Relaxed structures from a DFT study of the reaction SiH3CH3* → CH3* + SiH3* on Si-terminated MnP-type RhSi(011) (axes b < a < c) precovered with 8.8 Cl per nm²

They can include metastable forms and reference structures, such as a clean host or a free molecule. Learned potentials proposed many of the starting structures, and made any amorphous part.

A slab (Cl14Rh48Si48), relaxed in rev-vdW-DF2 with the first 48 atoms held:
110
Lattice="13.2151 0 0 -5.5688 11.9845 0 0 0 25" pbc="T T F"
Si 12.645 1.027 6
Si 5.431 1.414 6
Si 7.949 4.023 6
Si 0.735 4.41 6
Si 3.253 7.019 6
Si 9.255 7.406 6
Si -1.443 10.016 6
Si 4.559 10.403 6
Rh 10.353 0.718 6.726
Rh 1.421 2.201 6.726
Rh 5.657 3.714 6.726
Rh 9.94 5.197 6.726
Rh 0.961 6.71 6.726
Rh 5.244 8.194 6.726
Rh -3.735 9.707 6.726
Rh 0.548 11.19 6.726
Rh 3.475 0.243 6.992
Rh 7.711 1.756 6.992
Rh -1.221 3.239 6.992
Rh 3.015 4.752 6.992
Rh 7.298 6.235 6.992
Rh -1.681 7.748 6.992
Rh 2.602 9.231 6.992
Rh 6.838 10.744 6.992
Si 3.701 2.543 7.718
Si 9.702 2.93 7.718
Si -0.995 5.539 7.718
Si 5.006 5.926 7.718
Si 7.524 8.535 7.718
Si 0.31 8.922 7.718
Si 2.828 11.531 7.718
Si -4.386 11.918 7.718
Si 0.161 2.173 8.795
Si 6.162 2.559 8.795
Si 8.68 5.169 8.795
Si 1.466 5.556 8.795
Si 3.984 8.165 8.795
Si -3.23 8.552 8.795
Si -0.712 11.161 8.795
Si 5.289 11.548 8.795
Rh 6.848 0.35 9.521
Rh 11.084 1.863 9.521
Rh 2.152 3.346 9.521
Rh 6.388 4.859 9.521
Rh -2.544 6.343 9.521
Rh 1.692 7.856 9.521
Rh 5.975 9.339 9.521
Rh -3.004 10.852 9.521
Rh 4.239 1.403 9.712
Rh 8.45 2.951 9.734
Rh -0.462 4.404 9.788
Rh 3.753 5.933 9.798
Rh 8.058 7.399 9.784
Rh -0.956 8.911 9.756
Rh 3.364 10.393 9.803
Rh 7.57 11.925 9.791
Si 9.098 0.734 10.483
Si 1.962 1.079 10.466
Si 4.403 3.709 10.509
Si 10.471 4.061 10.509
Si -0.286 6.722 10.507
Si 5.782 7.06 10.523
Si 8.236 9.724 10.514
Si 1.076 10.062 10.513
Si 11.623 0.791 11.604
Si 0.95 3.404 11.596
Si 6.931 3.765 11.644
Si 9.472 6.384 11.592
Si 2.26 6.822 11.609
Si 4.796 9.401 11.615
Si -2.423 9.824 11.646
Si 5.646 0.431 11.696
Rh 3.315 0.159 12.162
Rh 7.696 1.569 12.183
Rh -1.35 3.079 12.293
Rh 2.914 4.583 12.308
Rh 7.176 6.077 12.29
Rh -1.754 7.579 12.266
Rh 6.782 10.57 12.327
Rh 2.491 9.103 12.35
Rh -0.166 10.124 12.439
Rh 0.694 1.151 12.47
Rh 4.982 2.633 12.456
Rh 9.225 4.143 12.486
Rh 0.308 5.621 12.489
Rh 4.535 7.143 12.508
Rh 8.835 8.578 12.454
Rh 4.135 11.604 12.499
Si 2.766 2.199 13.31
Si 5.132 4.922 13.337
Si -1.919 5.227 13.344
Si 0.446 7.955 13.304
Si 6.619 8.234 13.346
Si -4.148 10.965 13.296
Si 1.814 11.353 13.287
Si 9.758 1.954 13.358
Cl -0.475 2.1 14.382
Cl 1.684 4.938 14.394
Cl 8.041 5.101 14.384
Cl -3.002 7.936 14.357
Cl 3.367 8.146 14.421
Cl 5.522 10.977 14.403
Cl 1.458 11.519 15.316
Cl 9.643 1.968 15.417
Cl 2.992 2.07 15.357
Cl 5.044 4.874 15.4
Cl -1.855 5.129 15.405
Cl 0.267 8.08 15.358
Cl 6.69 8.144 15.406
Cl -4.034 10.92 15.354
